First-principles data

- InGaZnO4 (P2/m), Hf on In's site next to Mg on Zn's site, Ga and Zn ordered in rows, charge +1, on the In site with 6 O at 2.17 to 2.23 Å, atom: Hf with 7 O at 2.07 to 2.33 Å, part of the defect: r2SCAN ΔSCF (remark: such values missed their lab check, which had only other elements; the frozen core may make Hf's shifts 10 to 20% too large) Hf 4f binding energy minus that of hafnium substituting for gallium in charge state +1 0.40 eV, initial-state Hf 4f binding-energy shift with respect to the Hf_Ga defect with charge +1 0.45 eV, Hf 4f XPS shift due to final-state effects (referenced to hafnium substituting for gallium in the +1 charge state) -0.05 eV
- a-HfO₂ on monolayer MoS₂, Hf atom (bonded to 5 O at 1.93 to 2.13 Å; 2.6 Å from the defect's centre; 2.2 Å into the amorphous HfO2 from the interface) at an O vacancy (charge +2; 2.1 Å into the amorphous HfO2 from the interface) in a stack: HSE06 ΔSCF on HSE06+D3(BJ) geometries (remark: atoms' shifts narrowly missed their lab check; one small model of the interface; the frozen core made Hf's shifts 21% too large in test molecules) ΔBE(Hf 4f) vs. the interior mean of defect-free amorphous HfO₂ 0.22 eV
- monoclinic HfO2 (P21/c), In on Hf's site next to a vacancy of O, charge +1, on the O site with 3 Hf at 2.04 to 2.14 Å, atom: Hf with 6 O at 2.02 to 2.15 Å, 2.3 Å from the defect: HSE06 ΔSCF on r2SCAN geometries (remark: such values missed their lab check, which had only other elements; the frozen core may make Hf's shifts 10 to 20% too large) ΔBE(Hf 4f) vs. defect-free bulk 0.44 eV
- amorphous HfO2 on amorphous InGa3Zn2O8, Hf atom (bonded to 7 O at 2.06 to 2.30 Å; 5.7 Å into the amorphous HfO2 from the interface) in a stack: r2SCAN ΔSCF on HSE06 geometries (remark: atoms' shifts narrowly missed their lab check; one small model of the interface; the frozen core made Hf's shifts 21% too large in test molecules) EB − ⟨EB⟩ for Hf 4f (average taken inside the amorphous HfO₂) 0.15 eV
- amorphous HfO₂ film on amorphous SiO₂, Hf atom (bonded to 1 H at 1.93 Å and 6 O at 1.96 to 2.42 Å; bonded to the added H; 1.4 Å into the amorphous HfO2 from the interface) at interstitial H (charge -1; 3.0 Å into the amorphous HfO2 from the interface) in a stack: r2SCAN ΔSCF on HSE06 geometries (remark: atoms' shifts narrowly missed their lab check; one small model of the interface; the frozen core made Hf's shifts 21% too large in test molecules) ΔBE(Hf 4f) vs. the interior mean of defect-free amorphous HfO₂ -0.35 eV
- monoclinic HfO2(010) between TiN(001) electrodes with 3.7 more O per nm², Hf atom (bonded to 6 O at 1.98 to 2.40 Å; 3.4 Å into the monoclinic HfO2(010) from the electrode's outer plane) in a stack: r2SCAN ΔSCF (remark: atoms' shifts narrowly missed their lab check; one small model of the interface; the shift's zero is unsure by a few tenths of an eV; the frozen core made Hf's shifts 21% too large in test molecules) Hf 4f core-level shift with respect to the mean binding energy 3–5.5 Å from the metal in m-HfO₂(010) -0.34 eV
- amorphous HfO2 on amorphous Al2O3, Hf atom (bonded to 6 O at 2.00 to 2.44 Å and 1 Hf at 3.60 Å; 1.9 Å from the defect's centre; 3.7 Å into the amorphous HfO2 from the interface) at an O vacancy (charge 0; 4.1 Å into the amorphous HfO2 from the interface) in a stack: PBEsol ΔSCF on HSE06 geometries (remark: atoms' shifts narrowly missed their lab check; one small model of the interface; the frozen core made Hf's shifts 21% too large in test molecules) ΔEB(Hf 4f) relative to the same atom in the defect-free system -0.61 eV, contribution of initial-state effects to the hafnium 4f XPS shift compared with the same atom without the defect -0.09 eV, final-state contribution to the Hf 4f core-level shift relative to the same atom without the defect -0.52 eV
- HfZrO₄ (No. 7), Si–F complex (SiHf–FO), polar orthorhombic phase, Hf and Zr in alternate (001) planes, charge -1, on the O site with 2 Hf at 2.13 to 2.25 Å and 2 Zr at 2.13 to 2.26 Å, atom: Hf with 6 O at 2.06 to 2.20 Å and 1 F at 2.10 Å, 2.1 Å from the defect: PBEsol ΔSCF on r2SCAN geometries (remark: such values missed their lab check, which had only other elements; the frozen core may make Hf's shifts 10 to 20% too large) ΔBE(Hf 4f) vs. defect-free bulk -0.34 eV